{"formula": "a-SiO₂ in the dried state (surface concentration of free OH: 1.4/nm²) with Si sites that are strained and exposed", "case": "reaction O-H* + Ru(tmm)(CO)3 → O-Ru(CO)3(tmm·H)* (Ru(tmm)(CO)3 = tricarbonyl(trimethylenemethane)ruthenium), 1.45 nm² supercell, gas pressure 10 Pa", "xc": "transition-state theory on rev-vdW-DF2//r2SCAN+rVV10", "remark": "this method missed its lab check on sticking probabilities; a lower path may exist; one patch of a glass that a learned potential made; the saddle covers only part of the step; the saddle may be that of another motion; the slab has a lower form", "Arrhenius E_a of the reaction from the adsorbed state at 250 °C [eV]": 0.78, "log10 of the first-order rate constant for reaction of the adsorbed species, in s⁻¹, at 250 °C": 5.2, "log10 of the backward rate constant (s⁻¹) at 250 °C": 3.7, "base-10 logarithm of the per-site forward rate in s⁻¹ at 250 °C, assuming no reverse reaction": -4.1}
{"formula": "W", "sg": "Im3̄m", "case": "mixed 1/2⟨111⟩ dislocation (character angle 71°) with an He interstitial, Burgers vector b = 1/2⟨111⟩, ξ = ⟨111⟩, glide on (110), linear defect density of 1 per 8.2 Å", "xc": "r2SCAN on PBEsol geometries", "remark": "this method missed its lab check", "binding energy to the dislocation (positive = attractive) [eV]": 3.07}
{"formula": "Si₃₂P₄O₇₄ model of phosphosilicate glass with one phosphorus atom per eight silicon atoms", "case": "reaction Si-O + HF → Si-F + H-O of one molecule with one Si-O bond, single typical site, bond length 1.61 Å, target Si coordination: 4 O, leaving O coordination: 2 Si, bond angle at O: 162°, evaluated for the reaction product", "xc": "r2SCAN+rVV10", "remark": "the glass is a bond-switching model", "attacked-Si Bader charge [e]": 3.28, "QTAIM charge of the leaving O atom [e]": -1.47, "atoms-in-molecules (AIM) net charge of the molecule's fluorine [e]": -0.85, "atoms-in-molecules (AIM) net charge of the transferred hydrogen [e]": 0.66}
{"formula": "InGaZnO₄ (amorphous, quench rate = 270 K/ps)", "case": "O atom (bonded to 4 Zn; 2.74 Å from the defect) at an O vacancy holding two H (charge +2; as one H on metal and a hydroxyl; the missing O was bonded to 2 In and 1 Ga; nearest metals Ga at 1.8 Å, In at 2.4 Å, Zn at 2.9 Å, In at 3.0 Å and In at 3.7 Å)", "xc": "LAK on r2SCAN geometries", "remark": "such values missed their lab check; a learned potential made the glass", "¹⁷O C_Q [MHz]": -1.96}